[OFR2] SrMgPd2Ga [I-4m2], neutral Pd-on-Ga antisite, 25-atom cell, from the pure elements (remark: doubtful: it includes the strain energy of another functional's geometry): E_f = 0.38 eV
[PBEsol] monoclinic AlInGa₂PSb₃ [Pm]: bulk modulus = 54 GPa
[LDA] Mn₂Zn₅, (001) slab, about 10 Å thick ({11-23} on the underlying hexagonal axes), with Fe for the outermost Mn: magnetic moment per atom = 0.74 Bohr magnetons per atom
[r2SCAN] orthorhombic TeSeO₄ [Ima2]: hole conductivity effective mass (directional harmonic mean) = 1.550 mₑ
[PET-OMat-S (machine-learned potential)] monoclinic Pb₂Sn₂SeTe₃ [Cm]: atomic volume = 32.9 A^3/atom
[r2SCAN+rVV10] orthorhombic ScNiNO [Pmmm], neutral missing Sc atom (VSc), 32-atom cell, from the pure elements (remark: doubtful: it includes the strain energy of another functional's geometry): E_f = 9.92 eV
[r2SCAN] hexagonal Ti₆PtGe₂(10-10) surface [P-62m], 18.6 Å film: work function = 4.08 eV
[HSE06] Hf3S2SeTe3, neutral S vacancy in a sheet, 36-atom cell (remark: doubtful: the k-mesh, or the interpolation on it, may be too coarse): computed widest band gap in the vicinity of the Fermi level = 0.642 eV, total spin moment m_s of the cell = 0.000 Bohr magnetons, maximum site-projected spin moment = 0.000 Bohr magnetons